Within LAK, rhombohedral Hf5Al2C3 (space group R-3m) is found to have a N(E) within ~0.2 eV of E_F of 0.254 states/eV per atom. Within DFT (PBEsol), hexagonal MoTaN2 (space group P63/mmc) is found to have a N(E) within ~0.2 eV of E_F of 0.328 states/eV per atom. hcp Rh (space group P63/mmc) (+1% uniaxial strain along [0001], other dimensions held) was studied in revPBE, where its N(E) within ~0.2 eV of E_F equals 1.784 states/eV per atom. Within DFT (PBE), Ni2FeSi (space group Fm-3m) (on the lattice of Ru2FeSi) is found to have a N(E) within ~0.2 eV of E_F of 0.806 states/eV per atom, a mean carrier speed at the Fermi energy of 3.394 10⁵ m/s, a spin polarization near the Fermi level of -37.14 % and a highest spin magnetic moment among all atomic sites of 2.921 μ_B. WC-type VN (space group P-6m2) was studied in TPSS (remark: doubtful), where its N(E) within ~0.2 eV of E_F equals 0.133 states/eV per atom. tetragonal La2CoSnO6 (space group P4/mmm) (at a pressure of 3 GPa) was studied in DFT (PBEsol) (remark: doubtful: the k-mesh, or the interpolation on it, may be too coarse), where its N(E) within ~0.2 eV of E_F equals 0.166 states/eV per atom and its spin polarization near the Fermi level equals -16.80 %. Within DFT-LDA, orthorhombic Ti5CN4 (space group Immm) is found to have a N(E) within ~0.2 eV of E_F of 0.379 states/eV per atom. Within DFT (PBEsol), BaSrCuO3 (space group Imm2) (-2.25% biaxial strain in the (001) plane, other dimensions held) is found to have a N(E) within ~0.2 eV of E_F of 0.118 states/eV per atom, an E(ε) − E(0) of 12.28 meV per atom and a half-trace of the in-plane stress tensor (compression negative) of -5.654 GPa. monoclinic Pd2Ni2SiGe3 (space group Pm) (ε_biax = +1.2% in the (001) plane) was studied in DFT (PBE), where its N(E) within ~0.2 eV of E_F equals 0.316 states/eV per atom, its E(ε) − E(0) equals 2.238 meV per atom and its half-trace of the in-plane stress tensor (compression negative) equals 2.086 GPa. Within AM05, orthorhombic LiZr2NiIn (space group Cmmm) is found to have a N(E) within ~0.2 eV of E_F of 0.858 states/eV per atom. L12 MgAg3 (ε_biax = +0.5% in the (001) plane) was studied in WC, where its N(E) within ~0.2 eV of E_F equals 0.285 states/eV per atom and its mean carrier speed at the Fermi energy equals 12.55 10⁵ m/s. Within DFT (PBEsol), monoclinic W3Ru (space group P2/m) (strained +3.6% in shear between [010] and [100]) is found to have a N(E) within ~0.2 eV of E_F of 0.868 states/eV per atom, a mean carrier speed at the Fermi energy of 4.427 10⁵ m/s, an E(ε) − E(0) of 7.467 meV per atom and a shear stress σ_s of 4.472 GPa. tetragonal EuRh2As2 (space group I4/mmm) was studied in DFT (PBE) (remark: doubtful), where its N(E) within ~0.2 eV of E_F equals 0.921 states/eV per atom and its spin polarization near the Fermi level equals 31.13 %. Within DFT-LDA, orthorhombic Ag5NiSn2 (space group Pmm2) (at a pressure of 6 GPa) is found to have a N(E) within ~0.2 eV of E_F of 0.323 states/eV per atom. monoclinic PtPdCd2 (space group C2/m) was studied in DFT (PBE), where its N(E) within ~0.2 eV of E_F equals 0.469 states/eV per atom and its mean carrier speed at the Fermi energy equals 6.401 10⁵ m/s. orthorhombic NaLiAu2Ge2 (space group Imm2) (ε_biax = +0.8% in the (100) plane) was studied in DFT (PBEsol), where its N(E) within ~0.2 eV of E_F equals 0.261 states/eV per atom, its E(ε) − E(0) equals 0.463 meV per atom and its half-trace of the in-plane stress tensor (compression negative) equals 0.550 GPa.